DFT results

Q: What does binary-encounter-Bethe (BEB) theory on Hartree-Fock orbitals with an ωB97M-V threshold give for gaseous MnCl(CO) (name: carbonylchloromanganese) (remark: not checked against measurements; Hartree-Fock's electronic state may differ from DFT's)?
A: The maximum total electron ionization cross section σ$_{max}$ is 8.89 Å² and the electron energy at the ionization cross section maximum is 82 eV.